Calculated properties

According to transition-state theory with Eckart tunneling on r2SCAN-D4//ωB97X-D3(BJ) (ωB97X-V for some structures), the gas-phase oxidative addition MoCp(CO)(NO) + NH3 → MoH(NH2)Cp(CO)(NO) (remark: the same calculation in ωB97M-V missed its lab check on rates; may be far slower at low pressure; the pair may be trapped as a complex) has a log10 of the rate constant in cm³ molecule⁻¹ s⁻¹ (100 °C, high-pressure limit) of -12.2, a log10 of the rate constant in cm³ molecule⁻¹ s⁻¹ (200 °C, high-pressure limit) of -12.4, a log10 of the rate constant in cm³ molecule⁻¹ s⁻¹ (300 °C, high-pressure limit) of -12.6 and a log10 of the rate constant in cm³ molecule⁻¹ s⁻¹ (400 °C, high-pressure limit) of -12.6. According to r2SCAN + a Boltzmann size-effect model, MgCuSn (F-43m) ((001) top surface, current in that plane and perpendicular to [110], single crystal with fully diffuse surfaces) (remark: not checked against measurements; its bulk resistivity comes from a calculation that missed its lab check) has a square-wire resistivity at 295 K (5 nm wide) of 28.3 μΩ cm, a square-wire resistivity at 295 K (10 nm wide) of 16.8 μΩ cm and a square-wire resistivity at 295 K (20 nm wide) of 11.1 μΩ cm. At the transition-state theory on r2SCAN+rVV10 level, the reaction Ru(tmm)(CO)3 → C7H5O3Ru* + H* (by C-H scission; Ru(tmm)(CO)3 = tricarbonyl(trimethylenemethane)ruthenium) at a full inhibitor layer of acetic acid (bound by AcOH → C2H3O* + O* + ½ H2; 3.9 per nm²), less one molecule per cell, on bare Mo(110) (1.54 nm² cell, gas at 10 Pa) (remark: not checked against measurements; no path to this product was searched; with estimated vibrations) shows a log10 of the reverse rate constant in s⁻¹ (250 °C) of 1.7. According to r2SCAN+rVV10, the reaction [C4H10O3Si]H* + Ru(EtCp)2 → [C4H10O3Si]Ru(EtCp)* + EtCpH (Ru(EtCp)2 = bis(ethylcyclopentadienyl)ruthenium) at a full inhibitor layer of butyltrihydroxysilane (bound by Si(nBu)(OH)3 → SiC4H11O3* + H*; 2.8 per nm²) on methylated amorphous SiO2 (a model of SiOCH), with 2.8 Si-CH3 and 1.4 OH per nm² (1.45 nm² cell) (remark: one patch of a glass that a learned potential made; the slab may have a lower form) has a reacting H-C distance at the transition state of 1.35 Å, a reacting Ru-O distance at the transition state of 2.15 Å, a reacting O-H distance at the transition state of 1.24 Å, a reacting Ru-C distance at the transition state (shortest of 5) of 2.19 Å and a reacting Ru-C distance at the transition state (longest of 5) of 3.02 Å.